Computed values

Compound & Symmetry & System & Functional & Mean density of states in a window of roughly ±0.4 eV centred on E$_{F}$ [states/eV per atom] \\
\hline
α-Sn & Fd-3m & Ir substituting for Sn, 1 in 32 & rVV10 & 0.236 \\